Calculated properties

Compound	Space group	Theory	Result
HfMnCo2Ir2Ga2	P-4m2	r2SCAN	Co–Ga nearest-neighbor distance 2.56 angstrom; Mn–Co nearest-neighbor distance 2.56 angstrom; Ir–Ga nearest-neighbor distance 2.58 angstrom; Mn–Ir nearest-neighbor distance 2.58 angstrom; Hf–Ir nearest-neighbor distance 2.66 angstrom
BaV13O18	P1	r2SCAN+U shifted to the HSE06 gap	computed onset–gap separation (E_onset − E_gap) 0.07 eV; E_onset (direct absorption, α = 10/μm) 1.63 eV; direct-transition absorption coefficient α(589 nm) 40 per μm; ideal solar cell efficiency for a 0.5 μm thick absorber with direct absorption only 30.9 %
TiF3	Cmmm	r2SCAN+U	electric field gradient (EFG) Vzz at titanium nuclei 9.80 ×10²¹ V/m²; η of the EFG at Ti 0.04; magnitude of e²qQ/h at the Ti site 58.5 MHz; highest-frequency Ti NQR line 12.5 MHz
Sc2Pd2Zn	Immm	r2SCAN	heat of formation -0.76 eV per atom
Zn8Ag6Sc	No. 148	r2SCAN	heat of formation -0.02 eV per atom
Ir3Co	No. 166	r2SCAN	average volume per atom 13.5 Å³/atom
SrNi6Sn6	Immm	r2SCAN	volume-normalized absorption cross section of a small nanosphere in water (400–700 nm) 13 μm²/μm³; volume-normalized absorption cross section of a small nanosphere in water (700–1350 nm) 5.9 μm²/μm³
RuAgF6	No. 216	HSE06	computed min. direct gap 3.13 eV
CrCu2Tl2Se4	No. 12	HSE06	computed energy gap 0.00 eV
La2YRu	Pnma	r2SCAN	La–Ru nearest-neighbor distance 2.80 angstrom; Y–Ru nearest-neighbor distance 2.85 angstrom
PtMoV2	No. 123	r2SCAN	R(450 nm) 57 %; R(550 nm) 63 %; R(633 nm) 66 %; R(650 nm) 66 %
AlRuFeSi	No. 216	r2SCAN	volume-normalized absorption cross section of a small nanosphere in water (400–700 nm) 14 μm²/μm³; volume-normalized absorption cross section of a small nanosphere in water (700–1350 nm) 10 μm²/μm³